Calculated properties

Calculations on Si–N bond cleavage in Si(NH$_2$)(OH)$_2$-N(SiH$_3$)$_2$ (a silicon nitride cluster model) by OH⁻ with N(CH$_3$)$_4$⁺ in aqueous solution (1 M pre-complexed etchant, +3 explicit H2O, associative route) with ωB97M-V/SMD//B3LYP-D4 (remark: this method missed its lab check) yield a Gibbs free energy of TS4 (Si–N cleavage and H transfer) relative to the separated reactants at 25 °C of 40.9 kJ/mol and a Gibbs energy ΔG of the post-reactive complex relative to the reactants at infinite separation (25 °C) of -31.9 kJ/mol.

Calculations on the aqueous cleavage of the Si-N bond of Si(NH2)3-N(SiH3)2 (a cluster model of silicon nitride) by HF with H3PO4 (3 further explicit waters, etchant at 1 mol/L, its parts already together, associative path) with r2SCAN-D4/SMD//B3LYP-D4 (remark: this method missed its lab check) yield a relative Gibbs energy of TS4 (Si-F bond breaking, 25 °C, separated reactants set to zero) of -46.3 kJ/mol, a ΔG(separated reactants → adduct Int4) at 25 °C of -53.4 kJ/mol, a ΔG(INT5, adduct) at 25 °C relative to separated reactants of -73.6 kJ/mol, a Gibbs energy at 25 °C of the sixth reaction intermediate (adduct) minus that of the separated reactants of -112.7 kJ/mol, a ΔG$_{rel}$(TS7) vs. separated reactants, Si-O dissociation, 25 °C of -47.6 kJ/mol and a ΔG(INT7) vs. separated reactants (adduct, 25 °C) of -71.9 kJ/mol.

With PBE0-D3(BJ)/SMD//B3LYP-D4, we obtain for the wet-etch step in which the Ge-O bond of the SiGe oxide model GeF$_3$-OSiH$_3$ is acid-hydrolyzed with aqueous H$_3$O⁺ (3 additional explicit water molecules, 1 M etchant, associative mechanism) (remark: this method missed its lab check; in ωB97M-V/SMD it lies below a neighboring minimum, so is no barrier from that side) a relative Gibbs energy of TS4 (hydrogen transfer, 25 °C, separated reactants taken as zero) of 5.1 kJ/mol.

With PBE0-D3(BJ)/SMD//B3LYP-D4, we obtain for the Si-O bond-breaking step in wet etching of SiO$_2$ (modeled by the SiF$_3$-OSiH$_3$ cluster) by liquid water (model with 2 extra explicit waters, reacting associatively in pure water) (remark: this method missed its lab check) a relative Gibbs energy of TS4 (Si-O bond breaking, 25 °C, separated reactants set to zero) of 35.0 kJ/mol and a Gibbs energy ΔG of the post-reactive complex relative to the reactants at infinite separation (25 °C) of 24.8 kJ/mol.

With PBE0-D3(BJ)/SMD//B3LYP-D4, we obtain for the H$_3$PO$_4$/H$_3$O⁺ pathway for Si–O cleavage of the SiO_xN_y model cluster Si(NH$_2$)$_2$(OH)-OSiH$_3$ in water (1 M pre-complexed etchant, +3 explicit H2O, associative route) (remark: this method missed its lab check; in ωB97M-V/SMD it lies below a neighboring minimum, so is no barrier from that side) a relative Gibbs energy of TS4 (hydrogen transfer, 25 °C, separated reactants taken as zero) of -36.1 kJ/mol, a G(TS6) − G(separated reactants), H transfer, 25 °C of -79.5 kJ/mol and a Gibbs free energy of TS7 relative to the free reactants at 25 °C (H transfer) of -62.3 kJ/mol.